{"formula": "Sn2HfSiO8", "sg": "R3m, No. 160", "xc": "DFT (PBEsol)", "effective mass of electrons [m₀]": 0.68}
{"formula": "Pb2SnI6", "sg": "P-3m1", "xc": "DFT-LDA", "mh* (harmonic average over directions) [m₀]": 0.685, "Hill-averaged shear modulus GH [GPa]": 10.41, "Young's modulus (Voigt–Reuss–Hill average) [GPa]": 27.38, "c11 [GPa]": 38.06, "c12 [GPa]": 14.20}
{"formula": "CdI2-type hafnium diselenide", "case": "-1.6% biaxial strain in the (0001) plane", "xc": "PET-OMAD-S+D3(BJ) (machine-learned potential)", "lowest optical phonon frequency at Γ (imaginary shown as negative) [1/cm]": 107.8}
{"formula": "NaMg4Sc", "sg": "F-43m", "case": "+1.2% uniaxial strain along [111]", "xc": "SevenNet-0 (machine-learned potential)", "mean atomic volume [A^3/atom]": 25.6}
{"formula": "Pb2TiVO6", "sg": "P4/mmm, No. 123", "xc": "PET-OMat-S (machine-learned potential)", "mean atomic volume [A^3/atom]": 12.4}
{"formula": "Al2PSb", "sg": "F-43m, No. 216", "xc": "SevenNet-0 (machine-learned potential)", "relative energy vs. P-4m2 ordering [meV per atom]": 8.347}
{"formula": "MgMnO2", "sg": "C2/m", "case": "on the lattice of CdMnO2", "xc": "BLYP", "largest local spin magnetic moment μ_spin [μB]": 4.577}
{"formula": "Pb6SSe3Te2", "sg": "Pm, No. 6", "case": "-3% uniaxial strain along [001]", "xc": "PET-OMat-S (machine-learned potential)", "energy relative to the unstrained structure [meV per atom]": 3.048, "tension-positive uniaxial stress [GPa]": -0.990}
{"formula": "Cu3HgC", "sg": "Pm-3m, No. 221", "case": "+2.4% biaxial strain in the (001) plane", "xc": "DFT (PBE)", "lowest optical phonon frequency at Γ (imaginary shown as negative) [1/cm]": 70.78}
{"formula": "MnCo6Pt", "sg": "P4/mmm, No. 123", "xc": "DFT (PBEsol)", "remark": "doubtful", "a [Å]": 3.529, "lattice constant c [Å]": 7.055, "ρ [g/cc]": 11.41, "avg. NN distance rNN [Å]": 2.456, "minimum first-shell distance around Mn [Å]": 2.443, "longest Mn bond length in the first coordination shell [Å]": 2.495}
{"formula": "TiTaGe2", "sg": "Pmm2", "xc": "PW91", "calculated band gap Eg [eV]": 0.00}
{"formula": "MgGeZn2O4", "sg": "P3m1, No. 156", "case": "on the lattice of MgCdZn2O4", "xc": "MACE-MPA-0 (machine-learned potential)", "lowest optical phonon frequency at Γ (imaginary shown as negative) [1/cm]": 30.85}